Calculated properties

SiO2 on Si(001) (model 3), Si dangling bond (backed by three Si, a centre of the Pb family) with N in place of the Si near the interface, 0.9 Å into the Si from interface 1 by HSE06 (remark: one site in one model; not checked against measurements) → passivation reaction energy (negative if exothermic) exchanging atoms with N2 molecules and Si (Fermi level at mid-gap of Si) -1.82 eV